Computed values

crystal, space group, system, functional, remark, net p spin on the atom (in its PAW sphere) [electrons]
alpha-Al₂O₃, -, "defect pair of a substitutional carbon impurity at the aluminum site and a substitutional carbon impurity at the aluminum site, charge +3, spin 1/2, about C1 symmetry, nucleus: O with 4 Al at 1.87 to 2.05 Å, 2.47 Å from the atom with the most spin", HSE06, -, 0.117
HfZrO4, Pc, "C on O's site next to Y on Zr's site, polar orthorhombic phase, Hf and Zr in alternate (001) planes, charge +2, spin 1/2, on the O site with 2 Hf and 2 Zr at a mean 2.19 Å, about C1 symmetry, nucleus: O with 1 Zr at 2.09 Å, 2 Hf at 2.11 to 2.29 Å and 1 Y at 2.35 Å, 2.77 Å from the atom with the most spin", HSE06, -, 0.022
c-BN, -, "substitutional titanium impurity at the boron site, charge 0, spin 1/2, about D2d symmetry, nucleus: N with 3 B at 1.52 to 1.53 Å and 1 Ti at 1.85 Å, 1.85 Å from the atom with the most spin, mean of 4 alike", HSE06, -, -0.007
monoclinic ZrO₂, "P2₁/c, #14", "substitutional technetium impurity at the zirconium site, charge +1, spin 1, about C1 symmetry, nucleus: O with 1 Tc at 2.09 Å and 3 Zr at 2.19 to 2.34 Å, 2.09 Å from the atom with the most spin", HSE06, -, 0.025
GaN, -, "defect pair of a hydrogen interstitial and a substitutional lithium impurity at the gallium site, charge +1, spin 1, about Cs symmetry, nucleus: N with 4 Ga at 1.94 to 1.96 Å, 3.0 Å from the atom with the most spin, mean of 2 alike", HSE06, -, 0.045
m-HfO₂, -, "substitutional palladium impurity at the hafnium site, charge +2, spin 1, about C1 symmetry, nucleus: O with 1 Pd at 2.00 Å and 2 Hf at 2.29 to 2.39 Å, with the most spin", HSE06, -, 0.707
β-Ga2O3, C2/m, "S on O's site next to a vacancy of O, charge +1, spin 1/2, on the O site with 3 Ga at a mean 1.91 Å and the O site with 3 Ga at a mean 1.91 Å, about C1 symmetry, nucleus: O with 4 Ga at 1.92 to 2.08 Å, 4.23 Å from the atom with the most spin", HSE06, this charge is never the stable one, 0.014
wurtzite AlN, P63mc, "Be on Al's site next to Ca on Al's site, charge -1, spin 1/2, about C1 symmetry, nucleus: N with 4 Al at 1.86 to 1.90 Å, 2.82 Å from the atom with the most spin", HSE06, -, 0.022
cubic Y2O3, Ia-3, "Fe on Y's site, charge -2, spin 3/2, on the Y site with 6 O at a mean 2.28 Å, about C1 symmetry, nucleus: O with 3 Y at 2.17 to 2.23 Å, 2.84 Å from the atom with the most spin", HSE06, -, 0.013
alpha-quartz SiO2, P3221, "C on O's site next to S on O's site, charge +1, spin 1/2, about C1 symmetry, nucleus: O with 2 Si at 1.60 to 1.62 Å, 2.73 Å from the atom with the most spin", HSE06, -, 0.013
beta-Si₃N₄, -, "substitutional rhenium impurity at the silicon site, charge +2, spin 1/2, about Cs symmetry, nucleus: N with 2 Si at 1.77 to 1.79 Å and 1 Re at 1.85 Å, 1.85 Å from the atom with the most spin", HSE06, -, -0.002
MgO, -, "substitutional nickel impurity at the magnesium site, charge 0, spin 1, about Oh symmetry, nucleus: O with 5 Mg at 2.10 Å and 1 Ni at 2.11 Å, 2.11 Å from the atom with the most spin, mean of 6 alike", HSE06, -, 0.037